DFT results

(101) face of alpha-cristobalite SiO2 carrying 4.9 hydroxyls per square nanometre as single silanols, Sb atom (in C2H6OSSb; bonded to O and S, and to O of the surface) of the adsorbed product of the step O-Sb(OEt)2* + H2S → O-Sb(OEt)(SH)* + EtOH (earlier: Sb(OEt)3 binds at O-H and loses OEt as EtOH), surface concentration Γ = 0.61 nm⁻²
functional: r²SCAN+rVV10
remark: the product may have lower forms
bond distance R(Sb–O): 1.98 angstrom
bond distance R(Sb–S): 2.43 angstrom
interatomic distance of the Sb-O bond (adsorbate to substrate): 1.95 angstrom
height z (z = 0 at the top heavy atom of the adsorbate-free surface): 1.4 angstrom